DFT results

According to r2SCAN, Au6Cu5 in Immm has a stiffness coefficient c11 of 184 GPa, a stiffness coefficient c12 of 141 GPa, a stiffness coefficient c13 of 112 GPa, a stiffness coefficient c22 of 147 GPa, a stiffness coefficient c23 of 130 GPa and a stiffness coefficient c33 of 176 GPa.

At the r2SCAN level, Cu4GaZn5 in C2/m shows a stiffness coefficient c44 of 40.6 GPa, a stiffness coefficient c55 of 30.8 GPa, a stiffness coefficient c66 of 54.3 GPa, a stiffness coefficient c15 of -26.4 GPa, a stiffness coefficient c25 of 14.7 GPa and a stiffness coefficient c35 of -4.9 GPa.